1. Rb2LiYF6 (Fm-3m): LDA average ε∞ 2.285, orientationally averaged refractive index in the long-wavelength limit 1.512, Δn (ne − no) 0.000
2. CsRb2NbSe3Te (Cm): r²SCAN average ε∞ 3.962, orientationally averaged refractive index in the long-wavelength limit 1.990
3. K2ZnSiTe4 (I-42m): N12 (remark: doubtful) average ε∞ 6.702, orientationally averaged refractive index in the long-wavelength limit 2.589
4. Sr3La4O9 (R32), in the Ba3La4O9 lattice: r2SCAN+D4 average ε∞ 3.757, orientationally averaged refractive index in the long-wavelength limit 1.938, Δn (ne − no) -0.014
5. CsLi2Cl2I (P21/m): GGA-PBEsol average ε∞ 2.771, orientationally averaged refractive index in the long-wavelength limit 1.665
6. Al3BP3As (Pmm2), +1.5% equibiaxial strain in (001), other strain components zero: GGA-PBEsol (remark: doubtful) average ε∞ 9.852, orientationally averaged refractive index in the long-wavelength limit 3.139
7. Mg2ZnCd2O5 (Imm2): r²SCAN (remark: doubtful) average ε∞ 4.141, orientationally averaged refractive index in the long-wavelength limit 2.035
8. SnGe2SiTe8 (P-4): r²SCAN (remark: doubtful) average ε∞ 8.656, orientationally averaged refractive index in the long-wavelength limit 2.942
9. RbNaZn2P2 (P4mm): GGA-PBEsol (remark: doubtful: two programs disagree under PBEsol) average ε∞ 9.110, orientationally averaged refractive index in the long-wavelength limit 3.018
10. CsRb2InBr3Cl (Pm), +1.6% equibiaxial strain in (001): GGA-PBEsol average ε∞ 3.072, orientationally averaged refractive index in the long-wavelength limit 1.753
11. Ag4ICl3 (Pm-3m): r²SCAN average ε∞ 4.960, orientationally averaged refractive index in the long-wavelength limit 2.227, Δn (ne − no) 0.000
12. MgGaAlSeSTe2 (P1), +1% equibiaxial strain in (010): r2SCAN+D4 average ε∞ 5.997, orientationally averaged refractive index in the long-wavelength limit 2.449